First-principles data

| formula | symmetry | case | theory | remark | result |
|---|---|---|---|---|---|
| Sr2RhCoSi2 | P-4m2 | Pb substituting for Si, 12.5% Pb | DFT-r2SCAN | - | lattice parameter along the a axis 4.042 Å; unit-cell edge length c 8.920 Å; mean dopant–neighbour distance over the 4 closest atoms 2.670 Å; change in average atomic volume 1.219 % |
| Ir4Pd5 | I4/mmm | - | DFT-r2SCAN | - | volume 14 A^3/atom |
| ClEuF | P4/nmm, No. 129 | (100) surface plane, 8.0 Å thick layer | DFT-r2SCAN | - | maximum atom-resolved spin moment 6.854 μB |
| Sb₃Y₂Zr | I4/mmm, No. 139 | (001) surface plane, 9.0 Å thick layer | DFT-PBEsol | - | electron work function 3.6 eV |
| CdGeK₂O₄ | I-4, No. 82 | (100) surface plane, 8.8 Å thick layer | DFT-r2SCAN | - | electron affinity χ 3.3 eV |
| Au5Ag | - | (10-10) film, about 9 Å thick ({11-20} on the underlying hexagonal axes), with Ni for the outermost Au | optPBE-vdW | - | density of states within about 0.2 eV of the Fermi energy 1.128 states/eV per atom; degree of spin polarisation around EF -56.70 %; maximum atom-resolved spin moment 0.565 μB |
| NbPt3 | Pmmn | - | optB88-vdW | - | density of states within about 0.4 eV of the Fermi energy 0.601 states/eV per atom |
| GeI₄KRb | Cmcm, No. 63 | - | GW (G0W0@r2SCAN) | - | calculated energy gap 1.7 eV |
| Ru₃Si₂W | P4/mmm, No. 123 | V_W⁰ defect, supercell size: 24 atoms | TASK | - | density of states within about 0.4 eV of the Fermi energy 0.394 states/eV per atom |
| Ni₅Zn₇Zr | C2, No. 5 | V_Zn⁰ defect (next to 5 Ni, 8 Zn and 1 Zr), supercell size: 26 atoms | OFR2 | - | density of states within about 0.4 eV of the Fermi energy 0.591 states/eV per atom |
| HfZr4C4N | I4/mmm | - | DFT-HSE06 | doubtful: it includes the strain energy of another functional's geometry | E_form -1.2 eV atom⁻¹ |
| Na₂O₂Zn | P2₁/c, No. 14 | Oᵢ⁰ defect, supercell size: 40 atoms | DFT-r2SCAN | - | calculated widest band gap in the vicinity of the Fermi level 1.963 eV; calculated gap between the highest occupied and lowest unoccupied levels 1.963 eV |
| Cu5AuSn2 | Amm2 | - | PET-OMat-S (machine-learned potential) | - | E_form 0.0 eV atom⁻¹ |
| OZr₃ | R-3c, No. 167 | - | DFT-HSE06 | - | density of states within about 0.2 eV of the Fermi energy 0.249 states/eV per atom |
| ZnAl2Se3Te | P1 | - | r2SCAN+D3(BJ) | - | calculated widest band gap in the vicinity of the Fermi level 2.365 eV; calculated gap between the highest occupied and lowest unoccupied levels 2.365 eV |
| Ir₅MgMo₄ | P4/mmm, No. 123 | (101) surface plane, 11.0 Å thick layer | HISS | - | electron work function 4.3 eV |
| Al₂Hf₃ | P4₂/mnm, No. 136 | - | HISS | - | calculated energy gap 0.0 eV |
| Hf₂Rh₃Zr₃ | Immm, No. 71 | (100) surface plane, 5.1 Å thick layer | DFT-r2SCAN | doubtful: it includes the strain energy of another functional's geometry | γ_surf 2.2 J/m^2 |
| Ca₂O₈Ru₃ | C2/m, No. 12 | Cuᵢ⁰ defect, 26-atom cell, chemical potentials of the pure elements | PET-OMat-S (machine-learned potential) | - | E_f 1.5 eV |
| Hf₁₀Sb₄SnV | C2, No. 5 | Zr_Hf defect (6-fold site), 1-in-20 replacement | DFT-HSE06 | - | energy of substitution -0.3 eV |
| IrPt | I4₁/amd, No. 141 | (001) surface plane, 15.5 Å thick layer | DFT-r2SCAN | - | mean nearest-neighbor separation 2.708 Å; film thickness t from the outermost nuclear positions 13.63 Å; minimum interatomic distance 2.642 Å |
| B₂Ta₃ | P4/mbm, No. 127 | Hf_Ta defect (12-fold site), 1-in-24 replacement | r2SCAN+SOC | - | energy of substitution 0.8 eV |
| Pt3Ag7 | Pmm2 | - | EAM (force field) | - | volume 16 A^3/atom |
| MgPt3 | Cmmm | Ag substituting for Pt (next to 4 Mg and 8 Pt), 4.17% Ag | BEEF-vdW | - | density of states within about 0.4 eV of the Fermi energy 0.649 states/eV per atom |